monoclinic HfO$_2$ (space group P2$_1$/c, monoclinic), Ir replacing Hf (Ir$_{\mathrm{Hf}}$), charge 0, spin 1/2, about C1 symmetry, nucleus: O with 1 Ir at 2.09 Å and 3 Hf at 2.17 to 2.29 Å, 2.09 Å from the atom with the most spin by r2SCAN on HSE06 geometries (remark: in a test radical the isotropic part was over 25% off the all-electron value) → ¹⁷O isotropic hyperfine coupling constant -15.2 MHz, ¹⁷O dipolar hyperfine coupling T (A∥ = a$_{iso}$ + 2T) -7.53 MHz